TiVC<sub>2</sub> (space group R-3m, no. 166); DFT (r2SCAN); electrons per atom (filled shells, Ti 3d) 2.8; electrons per atom (filled shells, V 3d) 3.7; band centre from the Fermi level (filled shells, V 3d) -3.62 eV; electrons per atom (filled shells, C 2p) 3.3; band centre from the Fermi level (filled shells, C 2p) -3.98 eV
LaSb<sub>2</sub> (space group P2<sub>1</sub>/c, no. 14); r²SCAN+rVV10; electrons per atom (filled shells, La 5d) 2.1; band centre from the Fermi level (filled shells, La 5d) -2.68 eV; electrons per atom (filled shells, La 4f) 0.2; band centre from the Fermi level (filled shells, La 4f) -1.60 eV; electrons per atom (filled shells, Sb 5s) 1.6; band centre from the Fermi level (filled shells, Sb 5s) -9.23 eV
RbNaOsF<sub>6</sub> (space group P312, no. 149); DFT (r2SCAN); electrons per atom (filled shells, Rb 4p) 6.0; band centre from the valence band top (filled shells, Rb 4p) -10.45 eV; electrons per atom (filled shells, Os 5d) 5.4; band centre from the valence band top (filled shells, Os 5d) -4.03 eV; electrons per atom (filled shells, F 2p) 5.6; band centre from the valence band top (filled shells, F 2p) -5.67 eV
Hg<sub>2</sub>CdMnO<sub>6</sub> (space group P-1, no. 2); r²SCAN+U; electrons per atom (filled shells, Hg 5d) 9.7; band centre from the valence band top (filled shells, Hg 5d) -5.99 eV; electrons per atom (filled shells, Cd 4d) 9.9; band centre from the valence band top (filled shells, Cd 4d) -7.05 eV; electrons per atom (filled shells, Mn 3d) 4.8; band centre from the valence band top (filled shells, Mn 3d) -5.00 eV
ZrPdZnIn (space group F-43m, no. 216); DFT (r2SCAN); electrons per atom (filled shells, Zr 4d) 3.3; band centre from the Fermi level (filled shells, Zr 4d) -2.71 eV; electrons per atom (filled shells, Pd 4d) 9.3; band centre from the Fermi level (filled shells, Pd 4d) -3.89 eV; electrons per atom (filled shells, Zn 3d) 9.9; band centre from the Fermi level (filled shells, Zn 3d) -8.12 eV
SrZnIn (space group P6<sub>3</sub>/mmc, no. 194); DFT (r2SCAN); electrons per atom (filled shells, Zn 3d) 10; band centre from the Fermi level (filled shells, Zn 3d) -7.23 eV; electrons per atom (filled shells, In 5s) 1.6; band centre from the Fermi level (filled shells, In 5s) -5.42 eV; electrons per atom (filled shells, In 5p) 3.3; band centre from the Fermi level (filled shells, In 5p) -1.50 eV
Cr<sub>3</sub>SeI<sub>4</sub>Cl<sub>3</sub> (space group P3m1, no. 156); r²SCAN+U+rVV10; electrons per atom (filled shells, Cr 3d) 4.6; band centre from the valence band top (filled shells, Cr 3d) -2.73 eV; electrons per atom (filled shells, Se 4p) 4.5; band centre from the valence band top (filled shells, Se 4p) -2.30 eV; electrons per atom (filled shells, I 5p) 5.2; band centre from the valence band top (filled shells, I 5p) -2.35 eV
ScMgRh<sub>4</sub>In<sub>2</sub> (space group P4/mmm, no. 123); DFT (r2SCAN); electrons per atom (filled shells, Sc 3d) 1.7; band centre from the Fermi level (filled shells, Sc 3d) -2.49 eV; electrons per atom (filled shells, Rh 4d) 8.5; band centre from the Fermi level (filled shells, Rh 4d) -2.21 eV; electrons per atom (filled shells, In 5s) 1.2; band centre from the Fermi level (filled shells, In 5s) -6.39 eV
Hf2Ni2Cu2InAl (space group P-4m2); DFT (r2SCAN); electrons per atom (filled shells, Hf 5d) 3.3; band centre from the Fermi level (filled shells, Hf 5d) -2.68 eV; electrons per atom (filled shells, Ni 3d) 8.9; band centre from the Fermi level (filled shells, Ni 3d) -1.96 eV; electrons per atom (filled shells, Cu 3d) 9.7; band centre from the Fermi level (filled shells, Cu 3d) -3.66 eV
LaRhSb (space group Pnma, no. 62); DFT (r2SCAN); electrons per atom (filled shells, La 5d) 2.2; band centre from the Fermi level (filled shells, La 5d) -2.37 eV; electrons per atom (filled shells, La 4f) 0.2; band centre from the Fermi level (filled shells, La 4f) -1.66 eV; electrons per atom (filled shells, Rh 4d) 8.4; band centre from the Fermi level (filled shells, Rh 4d) -2.11 eV
RbAu(SO<sub>4</sub>)<sub>2</sub> (space group P-1, no. 2); DFT (r2SCAN); electrons per atom (filled shells, O 2p) 4.8; band centre from the valence band top (filled shells, O 2p) -3.10 eV
Li<sub>3</sub>Mg<sub>2</sub>SbS<sub>6</sub> (space group C2/m, no. 12); DFT (r2SCAN); electrons per atom (filled shells, Sb 5s) 1.4; band centre from the valence band top (filled shells, Sb 5s) -9.96 eV; electrons per atom (filled shells, Sb 5p) 2.4; electrons per atom (filled shells, S 3p) 5.1; band centre from the valence band top (filled shells, S 3p) -1.79 eV
KAgHgBr<sub>6</sub> (space group P1, no. 1); r²SCAN+rVV10; electrons per atom (filled shells, K 3p) 6.0; band centre from the valence band top (filled shells, K 3p) -12.75 eV; electrons per atom (filled shells, Ag 4d) 9.9; band centre from the valence band top (filled shells, Ag 4d) -2.20 eV; electrons per atom (filled shells, Hg 5d) 9.9; band centre from the valence band top (filled shells, Hg 5d) -6.09 eV
C15H12N6O3Zn (space group P-1); r²SCAN+rVV10; electrons per atom (filled shells, Zn 3d) 10; band centre from the valence band top (filled shells, Zn 3d) -5.55 eV; electrons per atom (filled shells, C 2p) 2.6; band centre from the valence band top (filled shells, C 2p) -6.10 eV; electrons per atom (filled shells, O 2p) 4.6; band centre from the valence band top (filled shells, O 2p) -4.96 eV
Sr<sub>3</sub>Ag<sub>2</sub>In<sub>4</sub> (space group C2/m, no. 12); DFT (r2SCAN); electrons per atom (filled shells, Ag 4d) 9.8; band centre from the Fermi level (filled shells, Ag 4d) -4.74 eV; electrons per atom (filled shells, In 5s) 1.4; band centre from the Fermi level (filled shells, In 5s) -5.35 eV; electrons per atom (filled shells, In 5p) 2.7; band centre from the Fermi level (filled shells, In 5p) -1.69 eV
Y<sub>2</sub>FeGe<sub>4</sub> (space group Amm2, no. 38); DFT (r2SCAN); electrons per atom (filled shells, Ge 4p) 2.8; band centre from the Fermi level (filled shells, Ge 4p) -3.08 eV